Calculated properties

Ru(0001) fully covered with fcc-site H, Cl atom (bonded to 3 Ru of the surface) of reacted Cl2 (split into 2 × Cl (on Ru)), coverage 0.99 per nm² by r2SCAN+rVV10 (remark: other products may be lower) -> shortest Cl–Ru_surf bond distance 2.45 angstrom, d_max(Cl–Ru_surf) 2.46 angstrom, height relative to the topmost heavy atom of the surface before adsorption 1.9 angstrom